First-principles data

Formula, Space group, System, Method, Remark, Result
4Hc-tantalum diselenide, P63mc, "Ti_{Ta} defect (site 1 of 2), 1 in 16", vdW-DF-cx, "doubtful: the cells may differ in a second way, such as a distortion that only some of them made, so their differences needn't come from the stated change", mean density of states in a window of roughly ±0.4 eV centred on EF 0.637 states/eV per atom
CaY2InN, P4/mmm, -, AM05, doubtful: it includes the strain energy of another functional's geometry, E_form -1.07 eV/atom
CaZn2AlSn, F222, -, r2SCAN, doubtful, mean density of states in a window of roughly ±0.4 eV centred on EF 0.240 states/eV per atom; CaZn2Al2–CaZn2Sn2 mixing energy (I4/mmm endmembers as reference) 2.037 meV/atom
Mg8YZn4, C2/m, "v_{Y}× defect, 52-atom cell, from the pure elements", PBEsol, -, energy of formation 2.20 eV
La6Rh2CoAu, R3, "Ir_{Rh} defect (next to 1 Au and 6 La), 1 in 8", r2SCAN+SOC, -, mean density of states in a window of roughly ±0.4 eV centred on EF 0.812 states/eV per atom
AlB4N5, Imm2, "v_{Al}× defect, 50-atom cell, from the pure elements", r2SCAN+rVV10, -, energy of formation 6.08 eV
Mg2Ir3Zn6, C2/m, "neutral Ir vacancy (next to 2 Mg and 10 Zn), 33-atom cell", HSE06, -, mean density of states in a window of roughly ±0.4 eV centred on EF 0.304 states/eV per atom
AsP3, Cm, "sheet, 1 layer", HSE06+D3(BJ), -, calculated band gap 2.53 eV